{"formula": "first transition state in the aqueous oxidation of the Si-Si bond of SiH(OH)-Si on an edge of a ten-atom cage cut from silicon and capped with H, as on a (100) face (a cluster model of silicon) by H2O2 with NH3", "case": "3 further explicit waters, etchant at 1 mol/L, its parts already together, multistep oxidation; at this point: Si-O forms", "xc": "B3LYP-D4/C-PCM", "Si-Si distance (bond to the leaving group) [Å]": 2.391, "magnitude of the imaginary frequency [cm-1]": 127, "Si-O distance (forming bond) [Å]": 2.389, "angle between the forming bond and the bond to the leaving group [degrees]": 174}
{"formula": "second intermediate in the aqueous cleavage of the Si-Si bond of Si(SiH3)(SnH3)(OH)-SiH3 (a cluster model of SiGeSn) by HF2⁻", "case": "3 further explicit waters, etchant at 1 mol/L, associative path; at this point: with the bond broken and a new group on the center", "xc": "B3LYP-D4/C-PCM", "Si-Si distance (bond to the leaving group) [Å]": 4.129, "Si-F distance (new bond) [Å]": 1.649, "angle between the new bond and the bond to the leaving group [degrees]": 165}